DFT results

| compound | symmetry | theory | result | experiment |
|---|---|---|---|---|
| Ag | - | BEEF-vdW | lattice constant a 4.212 angstrom | a = 4.086 Å (99.999% purity) |
| P$_2$Se$_5$ | P2$_1$/c | HSEsol | theoretical minimum direct band gap 2.06 eV | - |